Simulation summary

At the r2SCAN+rVV10 with HSE06 band edges level, BeS(110)/Si2CN4(100) shows a hole barrier from the film into the substrate of 0.45 eV and an electron barrier from the substrate into the film of -1.24 eV.
At the r2SCAN+rVV10 with HSE06 band edges level, ZnSnAs2(110)/BAs(110) shows a hole barrier from the film into the substrate of -0.32 eV and an electron barrier from the substrate into the film of -1.43 eV.
According to r2SCAN+rVV10 with HSE06 band edges, Nb2O5(001)/Ca2ZnN2(110) has a hole barrier from the film into the substrate of -2.68 eV and an electron barrier from the substrate into the film of -0.17 eV.
According to r2SCAN+rVV10 with HSE06 band edges, Ba3SiO5(110)/RuP2(010) has a hole barrier from the film into the substrate of -1.95 eV and an electron barrier from the substrate into the film of 1.95 eV.